Q: What does rev-vdW-DF2 give for the dissociation of adsorbed CH3OH into adsorbed CH2OH and H on (CH3)3CN-precovered Mo(321) (3.0 (CH3)3CN per nm²) (cell cross-section 1.67 nm^2) (remark: this method missed its lab check on clean surfaces' barriers; the layer has a lower arrangement that the search missed; the layer rearranges into a higher form than its reference, and a lower one may exist; the search may have missed a lower arrangement of the layer; the clean surface's cell may differ in width)?
A: The difference in gas-referenced transition-state energy between the covered and clean surfaces (covered − clean) is 0.35 eV.